DFT results

Calculations on the elementary step SiH3SiH2SiH2* → SiH2SiH2* + SiH3* over (Ni,Si)-terminated NiSi(010) indexed with b < a < c with harmonic transition-state theory on r²SCAN+rVV10//rev-vdW-DF2 (remark: the same calculation in rev-vdW-DF2 missed its lab check on barriers; a pose with a barely broken bond is lower) yield a log10 of the reverse rate constant in s⁻¹ at 300 °C, per site at unit coverages of 4.2.

With harmonic transition-state theory on optB88-vdW//rev-vdW-DF2, we obtain for the elementary step H2* → 2 H* on the Al/Ni-terminated (110) surface of NiAl bearing 14.9 preadsorbed H per nm² (in-plane cell area 0.94 nm²) (remark: the same calculation in rev-vdW-DF2 missed its lab check on clean surfaces' barriers; the layer rearranges into a higher form than its reference, and a lower one may exist; DFT didn't follow the whole path) a log10 of the reverse rate constant in s⁻¹ at 300 °C, per site at unit coverages of 9.1.

With harmonic transition-state theory on RPBE//rev-vdW-DF2, we obtain for the reaction Ni(tmeda)(C2H5)Cl* → Ni(tmeda)Cl* + C2H5* on Al-terminated Ni2Al3(10-11) (tmeda: tetramethylethylenediamine) a log10 of the reverse rate constant in s⁻¹ at 300 °C, per site at unit coverages of -1.8.

Calculations on the reaction Ru(CO)4* → Ru(CO)3* + CO* on Al/Ru-terminated RuAl(110) with harmonic transition-state theory on r²SCAN+rVV10//rev-vdW-DF2 (remark: the same calculation in rev-vdW-DF2 missed its lab check on barriers; the energy of spin polarization is rev-vdW-DF2's; the barrier may be far too high, as the path may not begin at the reactant's lowest pose; it probably has a faster way to split; the saddle is mainly another motion than the bond's breaking; the slab's lower magnetic state isn't used; further bonds break past the saddle) yield a log10 of the reverse rate constant in s⁻¹ at 300 °C, per site at unit coverages of 7.8 and a log10 γ at 300 °C, γ = reaction probability per gas-surface collision of 0.0.